DFT results

PBE0-D3(BJ)//ωB97X-D3(BJ) predicts that gaseous CoCl2(thf)⁺ (quintet, cation of: dichloro(tetrahydrofuran)cobalt) (remark: the triplet is spin-contaminated, so the true gap may differ much) has a triplet energy relative to the quintet (without ZPE) of 0.67 eV.